First-principles data

GaIn₃Sb₄ strained by −0.5% by golden rule on k·p from HSE with spin-orbit coupling, exact exchange interpolated by composition → radiative recombination rate constant B 0.518 10⁻¹⁰ cm³/s